DFT results

Ti3HgC2 in P6_3/mmc, no. 194; r2SCAN meta-GGA; formation energy -0.81 eV atom⁻¹
(01-11) HfMnAs2 surface in P3m1, no. 156; r2SCAN meta-GGA (remark: may be polar); E_surf 0.72 J/m2